Simulation summary

At the HISS level, interstitial hydrogen close to the interface of o-HfO2(100) with amorphous SiO2 (0.8 Å into the amorphous SiO2 from interface 2, bonded to 1 O at charge +1, bonded to 2 Hf at charge -1) (remark: one site in one model; shallow levels aren't counted; its depth differs with its charge) shows an equilibrium defect charge state for EF at the orthorhombic HfO2 VBM of 1 e and a thermodynamically stable charge state at EF = E_CBM of orthorhombic HfO2 of -1 e.